* PtAu [#187], biaxial ε∥ = +2.25%, (0001) plane: DFT (PBEsol) average vF 6.233 10⁵ m/s, average in-plane stress (σxx + σyy)/2 (tensile > 0) 7.158 GPa
* CaCH2Se3Cl [#12]: DFT (r2SCAN) DOS near EF (about ±0.4 eV) 0.186 states/eV per atom
* CoNi3Ge2Si2 [#99]: DFT (PBEsol) calculated bandgap energy 0.00 eV
* Zn8S7Se [#156]: DFT (PBE) volume 20.6 A^3/atom
* PdRu [#123]: DFT (PBE) DOS near EF (about ±0.2 eV) 1.560 states/eV per atom, average vF 3.899 10⁵ m/s, Hill shear modulus 112.6 GPa, Hill Young's modulus EH 291.7 GPa, C11 381.6 GPa, C12 155.9 GPa
* Mo2ReS3Se3, sheet, both in-plane lattice constants changed by +2%: DFT (PBE) (remark: doubtful) work function 4.09 eV
* GeNi4O7 [#173]: PBE+U calculated k-mesh bandgap (can be wider than the actual bandgap, values under 0.1 eV given as 0) 1.08 eV
* PbTiCl3I3, sheet, -0.8% biaxial strain in its plane: PW91 (remark: doubtful) conduction band minimum below the vacuum level 4.79 eV
* InAl4P5 [R3m], -2% uniaxial strain along [0001]: DFT (PBE) me* 0.35 mₑ
* NbMo3C2N2 [#156], +1.6% [11-20] uniaxial strain, lateral dimensions fixed: DFT (PBEsol) average nearest-neighbor distance 2.174 Å, shortest C nearest-neighbour distance 2.150 Å, maximum first-shell bond length around carbon 2.247 Å
* wurtzite aluminum nitride, biaxial ε∥ = -0.5%, (10-10) plane: revPBE+D3(BJ) calculated minimum direct band gap 4.652 eV; vs lab value: unstrained AlN (wurtzite, P63mc): band gap 6.23 eV
* Ti3MoN2 [Imm2], -1% biaxial strain in the (001) plane: DFT (PBE) a-axis length 4.126 Å, b-axis lattice constant 4.148 Å, c lattice constant 8.708 Å, density 5.963 g cm⁻³, average nearest-neighbor distance 2.039 Å, shortest Mo nearest-neighbour distance 2.070 Å